When an In atom (with a share of the trapped electrons; neighbours O at 2.10, 2.13 and 2.14 Å; nearest metal In at 2.79 Å; 2.74 Å from the defect) at interstitial H (charge -1; as a hydroxyl; nearest metals Zn at 2.4 Å, Ga at 2.5 Å, Ga at 2.5 Å, In at 2.7 Å and Zn at 3.2 Å) in InGaZnO<sub>4</sub> in the amorphous state is calculated with r2SCAN (remark: a learned potential made the glass; metals trap two of the electrons, and in HSE06 such forms are almost never as stable as charge +1; includes a lasting rearrangement of the glass), the additional s electron count in the atom's sphere compared with its defect-free value is 0.13.